Simulation summary

We ran PBEsol on the (110) surface of HfAuAg in P4/mmm (9.9 Å film) and found that its surface energy σ is 1.37 J/m².